FeCaF4 (C2/c); DFT-HSE06; calculated minimum direct energy gap 3.99 eV
Hg3ZrO2F6 (P-3m1); DFT-HSE06; calculated minimum direct energy gap 3.80 eV; calculated band gap with SOC 3.63 eV; calculated spin-orbit-corrected direct band-gap energy 3.73 eV
BaAsS2 (C2); DFT-HSE06; calculated minimum direct energy gap 2.59 eV; calculated band gap with SOC 2.11 eV
MnLa2BaSe5 (I4/mcm); r2SCAN+rVV10; calculated minimum direct energy gap 1.31 eV
Pu2PaO8 (P1); DFT-HSE06; calculated minimum direct energy gap 2.37 eV
WCoSrO6 (C2); DFT-HSE06; calculated minimum direct energy gap 3.17 eV; calculated band gap with SOC 3.03 eV
V2AlF9 (P-3m1); DFT-HSE06; calculated minimum direct energy gap 3.71 eV
NaAgSrBr4 (Imma); r2SCAN+rVV10; calculated minimum direct energy gap 3.36 eV
LaAsO3 (R3m); DFT-HSE06; calculated minimum direct energy gap 5.50 eV; calculated band gap with SOC 5.31 eV
Cs3Rb2NpS6 (C2/m); DFT-HSE06; calculated minimum direct energy gap 1.88 eV; calculated band gap with SOC 1.51 eV; calculated spin-orbit-corrected direct band-gap energy 1.53 eV
CsI2Br (Pnma); r2SCAN+rVV10; calculated minimum direct energy gap 2.22 eV; calculated band gap with SOC 1.99 eV
Li2SrGeSe4 (I-42m); DFT-HSE06; calculated minimum direct energy gap 2.22 eV; calculated band gap with SOC 2.21 eV